We ran LAK on r²SCAN geometries on an O atom (bonded to 1 In, 1 Ga and 1 Zn; to 2 In and 1 Ga without the defect; 2.85 Å from the defect) at interstitial H (charge -1; as a hydroxyl; nearest metals Zn at 2.6 Å, In at 2.7 Å, In at 2.7 Å, Ga at 3.0 Å and Ga at 3.3 Å) in amorphous InGaZnO4 of low density (5.24 g/cm³) (remark: such values missed their lab check; a learned potential made the glass; metals trap two of the electrons, and in HSE06 such forms are almost never as stable as charge +1; includes a lasting rearrangement of the glass; the sign means little, as η is near 1) and found that its ¹⁷O quadrupolar coupling constant C_Q is 3.77 MHz. We ran LAK on r²SCAN geometries on an O atom (bonded to 3 In and 1 Zn; 2.35 Å from the defect) at interstitial H (charge -1; as a hydroxyl; nearest metals In at 2.6 Å, In at 2.6 Å, In at 2.7 Å, Ga at 2.8 Å and In at 2.8 Å) in amorphous multicomponent oxide with In, Ga and Zn cations in a mole ratio of 2:2:1 (remark: such values missed their lab check; a learned potential made the glass; it may ionize in a larger cell; metals trap two of the electrons, and in HSE06 such forms are almost never as stable as charge +1) and found that its ¹⁷O quadrupolar coupling constant C_Q is -2.26 MHz. We ran HSE06 on r²SCAN geometries on an O atom (bonded to 4 Zn; 2.99 Å from the defect) at an O vacancy holding one H (charge -1; as H on metal; the missing O was bonded to 1 Ga and 2 Zn; nearest metals Zn at 1.8 Å, Zn at 2.1 Å, Zn at 2.7 Å, Zn at 2.7 Å and Ga at 2.9 Å) in Ga-Zn-O in the amorphous phase (Ga:Zn at. ratio 1:5) (remark: such values missed their lab check; a learned potential made the glass; metals trap two of the electrons, and in HSE06 such forms are almost never as stable as charge +1) and found that its ¹⁷O quadrupolar coupling constant C_Q is -1.64 MHz. We ran HSE06 on r²SCAN geometries on an O atom (bonded to 1 In, 1 Ga and 1 Zn; 2.75 Å from the defect) at an O vacancy holding two H (charge +2; as one H on metal and a hydroxyl; the missing O was bonded to 2 Ga and 1 Zn; nearest metals Ga at 1.9 Å, Ga at 2.0 Å, Zn at 2.9 Å, Ga at 3.3 Å and Ga at 3.3 Å) in amorphous In-Ga-Zn oxide (In:Ga:Zn = 1:3:2) (remark: such values missed their lab check; a learned potential made the glass) and found that its ¹⁷O quadrupolar coupling constant C_Q is 5.37 MHz. We ran LAK on r²SCAN geometries on an O atom (bonded to 1 In and 2 Ga; 3.99 Å from the defect) at an O vacancy (charge +2; the missing O was bonded to 3 Ga; nearest metals Ga at 2.1 Å, Ga at 2.6 Å, Ga at 2.7 Å, Ga at 3.1 Å and Ga at 3.4 Å) in In-Ga-O in the amorphous phase (In:Ga at. ratio 1:5) (remark: such values missed their lab check; a learned potential made the glass; includes a lasting rearrangement of the glass; the sign means little, as η is near 1) and found that its ¹⁷O quadrupolar coupling constant C_Q is -2.30 MHz. We ran LAK on r²SCAN geometries on an O atom (bonded to 3 In and 1 Zn; 3.41 Å from the defect) at an O vacancy (charge 0; the missing O was bonded to 4 In; nearest metals In at 1.7 Å, In at 2.2 Å, In at 2.3 Å, In at 2.6 Å and Zn at 3.1 Å) in In-Zn-O in the amorphous phase (In:Zn at. ratio 1:1) (remark: such values missed their lab check; a learned potential made the glass; includes a lasting rearrangement of the glass) and found that its ¹⁷O quadrupolar coupling constant C_Q is 2.71 MHz. When an O atom (bonded to 4 In; 3.48 Å from the defect) at interstitial H (charge -1; as H on metal; nearest metals In at 1.8 Å, In at 2.0 Å, Ga at 3.3 Å, Ga at 3.4 Å and Ga at 3.5 Å) in In-Ga-O in the amorphous phase (In:Ga at. ratio 3:1) is calculated with LAK on r²SCAN geometries (remark: such values missed their lab check; a learned potential made the glass; usually not the lowest form at this charge; includes a lasting rearrangement of the glass), the ¹⁷O quadrupolar coupling constant C_Q is 2.33 MHz. When an O atom (bonded to 1 Ga and 2 Zn at 1.84 to 1.96 Å) in Ga-Zn-O in the amorphous phase (Ga:Zn at. ratio 1:2) (defect-free, quenched sample 2) is calculated with LAK on r²SCAN geometries (remark: such values missed their lab check; a learned potential made the glass), the ¹⁷O quadrupolar coupling constant C_Q is 2.63 MHz. When an O atom (bonded to 3 In and 1 Zn; 3.19 Å from the defect) at interstitial H (charge -1; as H on metal; nearest metals Zn at 1.7 Å, Zn at 1.8 Å, In at 2.4 Å, In at 3.2 Å and Ga at 3.2 Å) in amorphous multicomponent oxide with In, Ga and Zn cations in a mole ratio of 4:2:3 is calculated with HSE06 on r²SCAN geometries (remark: such values missed their lab check; a learned potential made the glass; usually not the lowest form at this charge; includes a lasting rearrangement of the glass), the ¹⁷O quadrupolar coupling constant C_Q is 2.70 MHz. We ran LAK on r²SCAN geometries on an O atom (bonded to 4 In at 2.02 to 2.54 Å) in amorphous multicomponent oxide with In, Ga and Zn cations in a mole ratio of 3:1:1 (defect-free, quenched sample 3) (remark: such values missed their lab check; a learned potential made the glass) and found that its ¹⁷O quadrupolar coupling constant C_Q is 3.56 MHz. When an O atom (bonded to 1 In, 1 Ga and 1 Zn; 2.89 Å from the defect) at an O vacancy holding one H (charge +1; as H on metal; the missing O was bonded to 2 In, 1 Ga and 1 Zn; nearest metals In at 2.1 Å, In at 2.3 Å, Ga at 2.3 Å, Zn at 3.0 Å and Zn at 3.4 Å) in amorphous In-Ga-Zn oxide (In:Ga:Zn = 2:1:3) is calculated with LAK on r²SCAN geometries (remark: such values missed their lab check; a learned potential made the glass), the ¹⁷O quadrupolar coupling constant C_Q is 4.37 MHz. When an O atom (bonded to 4 Ga; 2.96 Å from the defect) at interstitial H (charge -1; as a hydroxyl; nearest metals Ga at 2.4 Å, Ga at 2.4 Å, Ga at 2.5 Å, Ga at 2.8 Å and Ga at 3.2 Å) in amorphous Ga2O3 is calculated with DFT-r2SCAN (remark: such values missed their lab check; a learned potential made the glass; metals trap two of the electrons, and in HSE06 such forms are almost never as stable as charge +1; includes a lasting rearrangement of the glass), the ¹⁷O quadrupolar coupling constant C_Q is -2.31 MHz and the electric field gradient asymmetry parameter is 0.76. We ran DFT-r2SCAN on an O atom (bonded to 1 In and 3 Zn; 3.46 Å from the defect) at interstitial H (charge -1; as a hydroxyl; nearest metals Zn at 2.0 Å, Zn at 2.2 Å, Zn at 2.6 Å, In at 2.6 Å and Zn at 2.7 Å) in amorphous In-Zn oxide (In:Zn = 1:3) (remark: such values missed their lab check; a learned potential made the glass; it may ionize in a larger cell; metals trap two of the electrons, and in HSE06 such forms are almost never as stable as charge +1) and found that its ¹⁷O quadrupolar coupling constant C_Q is 2.38 MHz and its electric field gradient asymmetry parameter is 0.47. We ran HSE06 on r²SCAN geometries on an O atom (bonded to 4 In at 2.08 to 2.18 Å) in amorphous form of In2O3 (defect-free, quenched sample 1) (remark: such values missed their lab check; a learned potential made the glass) and found that its ¹⁷O quadrupolar coupling constant C_Q is -2.14 MHz. When an O atom (bonded to 2 Ga and 2 Zn; 3.00 Å from the defect) at an O vacancy holding one H (charge -1; as H on metal; the missing O was bonded to 1 Ga and 3 Zn; nearest metals Ga at 1.5 Å, Zn at 1.7 Å, Zn at 1.8 Å, Zn at 2.0 Å and Ga at 3.3 Å) in Ga-Zn-O in the amorphous phase (Ga:Zn at. ratio 1:1) is calculated with HSE06 on r²SCAN geometries (remark: such values missed their lab check; a learned potential made the glass; metals trap two of the electrons, and in HSE06 such forms are almost never as stable as charge +1), the ¹⁷O quadrupolar coupling constant C_Q is -2.94 MHz. When an O atom (bonded to 1 In and 3 Zn; 2.71 Å from the defect) at interstitial H (charge -1; as a hydroxyl; nearest metals Zn at 2.5 Å, Zn at 2.5 Å, In at 2.5 Å, Zn at 2.6 Å and Zn at 2.8 Å) in amorphous In-Zn oxide (In:Zn = 1:2) is calculated with DFT-r2SCAN (remark: such values missed their lab check; a learned potential made the glass; metals trap two of the electrons, and in HSE06 such forms are almost never as stable as charge +1), the ¹⁷O quadrupolar coupling constant C_Q is -1.89 MHz and the electric field gradient asymmetry parameter is 0.37. When an O atom (bonded to 3 Ga; 2.71 Å from the defect) at an O vacancy (charge 0; the missing O was bonded to 2 In and 2 Ga; nearest metals In at 2.1 Å, In at 2.1 Å, Ga at 2.1 Å, Ga at 2.4 Å and In at 3.5 Å) in amorphous multicomponent oxide with In, Ga and Zn cations in a mole ratio of 3:2:1 is calculated with HSE06 on r²SCAN geometries (remark: such values missed their lab check; a learned potential made the glass), the ¹⁷O quadrupolar coupling constant C_Q is 5.19 MHz. We ran r²SCAN with semicore states on an O atom (bonded to 4 In at 2.12 to 2.23 Å) in In-Zn-O in the amorphous phase (In:Zn at. ratio 5:1) (defect-free, quenched sample 1) (remark: such values missed their lab check; a learned potential made the glass) and found that its ¹⁷O quadrupolar coupling constant C_Q is 1.18 MHz. When an O atom (neighbours Ga at 1.87 Å (which has 4 O), Zn at 2.19 Å (4 O), In at 2.31 Å (5 O), In at 2.35 Å (5 O); 2.79 Å from the defect) at an O vacancy (charge +2; the missing O was bonded to 3 In and 1 Zn; nearest metals In at 2.4 Å, In at 2.4 Å, In at 2.4 Å, Zn at 2.9 Å and In at 3.2 Å) in amorphous multicomponent oxide with In, Ga and Zn cations in a mole ratio of 3:1:2 is calculated with DFT-r2SCAN (remark: such values missed their lab check; a learned potential made the glass; the sign means little, as η is near 1), the ¹⁷O quadrupolar coupling constant C_Q is 3.83 MHz and the electric field gradient asymmetry parameter is 0.99. When an O atom (bonded to 3 In; 3.52 Å from the defect) at an O vacancy holding one H (charge +1; as H on metal; the missing O was bonded to 3 In; nearest metals In at 2.1 Å, In at 2.2 Å, In at 2.3 Å, In at 3.5 Å and In at 3.8 Å) in amorphous multicomponent oxide with In, Ga and Zn cations in a mole ratio of 10:1:1 is calculated with DFT-r2SCAN (remark: such values missed their lab check; a learned potential made the glass), the ¹⁷O quadrupolar coupling constant C_Q is 5.33 MHz and the electric field gradient asymmetry parameter is 0.41.